First-principles data

With DFT (PBEsol), we obtain for Co4N (Pm-3m) (on the lattice of Mn4N) a bulk modulus of 240 GPa.
Calculations on MnRuAs (P-62m) with LAK yield a density of states within about 0.2 eV of the Fermi level of 0.248 states/eV per atom, a spin polarisation near the Fermi level of -30.13 % and a largest spin moment on one atom of 4.014 μB.